Simulation summary

r2SCAN meta-GGA gives tetragonal bismuth antimonate (BiSbO$_4$) (I4$_1$/a, no. 88) a calculated min. direct gap of 2.949 eV.

HSE06 hybrid DFT predicts that orthorhombic Fe$_2$RuIrSr$_2$Si$_4$ (C222, no. 21) has a density of electronic states g(E) within roughly 0.2 eV on either side of the Fermi level of 0.323 states/eV per atom, a spin polarization around the Fermi energy of 12.91 % and a largest atomic spin magnetic moment of 2.471 μ_B.

r²SCAN+SOC gives monoclinic Sc$_4$PAsBiSb (P2/m, no. 10) (remark: doubtful: it includes the strain energy of another functional's geometry) a ΔE$_f$ of -1.30 eV atom⁻¹.

rVV10 predicts that monoclinic Ca$_2$Sr$_2$I$_3$Br$_5$ (Cm, no. 8) has a direction-averaged hole mass m$_h$ (harmonic mean) of 0.814 m_e, a modulus of rigidity (Hill average) of 6.56 GPa, a VRH-averaged elastic modulus E of 17.16 GPa, a highest phonon frequency at q = 0 for the cell used in the calculation of 204.3 cm-1, a formation energy referenced to the P2/m phases of SrCaI$_4$ and SrCaBr$_4$ of 4.830 meV per atom and a Poisson's ratio (Hill) of 0.308.

rVV10 predicts that Sn2Ge2SeS2Te (Pm) has an effective mass of electrons of 0.39 m_e.

r2SCAN meta-GGA predicts that rhombohedral barium fluosilicate (BaSiF$_6$) (R$\bar{3}$m, no. 166) (remark: without LO-TO splitting) has a highest-frequency Γ mode without LO–TO splitting of 726 cm-1.

GLLB-SC gives trigonal Ca$_2$SF$_2$ (P$\bar{3}$m1, no. 164) a calculated min. direct gap of 6.822 eV.

DFT (PBEsol) predicts that hexagonal ZnLuNi (P$\bar{6}$2m, no. 189) has a mass density of 10.14 g cm⁻³, a ⟨d$_{NN}$⟩ of 2.592 Å, a cell parameter a of 6.733 Å, a cell length c of 3.741 Å and an average distance from the Ni site to its 12 nearest neighbors of 2.829 Å.